LDA predicts that N_i× in GaInN2 (P3m1) (supercell of 36 atoms) has a net spin moment of the cell of 1.074 μB and a largest spin moment on one atom of 0.424 μB.
r²SCAN predicts that Ge_In (4-fold site) in Zn3In2Te6 (P3m1) (1 in every 6 substituted) (remark: doubtful: the moment doesn't fit the electron count, so bands are partly filled on this k-mesh) has a net spin moment of the cell of 0.556 μB and a largest spin moment on one atom of 0.049 μB.